First-principles data

compound, symmetry, system, method, remark, ⁹¹Zr quadrupole coupling constant C_Q [MHz]
monoclinic ZrO₂, -, "Sc_Zr–Hᵢ, charge -1, spin 1/2, about C1 symmetry, nucleus: Zr with 7 O at 2.04 to 2.29 Å, 3.39 Å from the atom with the most spin", PBEsol on HSE06 geometries, not checked against measurements; this charge is never the stable one, -19.8
monoclinic HfO₂, -, "Ta_Hf–Zr_Hf, charge 0, spin 1/2, about C1 symmetry, nucleus: Zr with 7 O at 2.04 to 2.28 Å, part of the defect, 3.4 Å from the atom with the most spin", r²SCAN on HSE06 geometries, not checked against measurements, -20.0
ordered Hf₀.₅Zr₀.₅O₂, Pc, "Ag_Hf, polar orthorhombic phase, Hf and Zr in alternate (001) planes, charge 0, spin 1/2, about C1 symmetry, nucleus: Zr with 7 O at 2.09 to 2.26 Å, 2.09 Å from the atom with the most spin", PBEsol on HSE06 geometries, not checked against measurements, -33.8